DFT results

A sulfur substitutional on oxygen complexed with a vacant silicon site (S_O–Vac_Si) in α-quartz SiO2 (charge state +2) was studied in DFT-r2SCAN (remark: such values missed their lab check; an unsure alignment), where its initial-state O 1s core-level shift ΔE_B with respect to the perfect crystal for the atom at 4.7 Å from the defect centre equals 1.58 eV, its initial-state O 1s core-level shift ΔE_B with respect to the perfect crystal for the atom at 5.5 Å from the defect centre equals 1.64 eV and its Si 2p ΔBE (initial state, defective minus perfect crystal, 2-atom average at 5.7 Å from the defect center) equals 2.12 eV. A silicon substitutional on zirconium complexed with an oxygen interstitial (Si_Zr–O_i) in monoclinic ZrO2 (P2_1/c) (O site (3 × Zr, 2.05–2.16 Å), q = -2) was studied in DFT-r2SCAN (remark: such values missed their lab check), where its initial-state O 1s core-level shift ΔE_B with respect to the perfect crystal for the atom at 5.1 Å from the defect centre equals 0.12 eV and its initial-state O 1s core-level shift ΔE_B with respect to the perfect crystal for the atom at 5.5 Å from the defect centre equals -0.71 eV.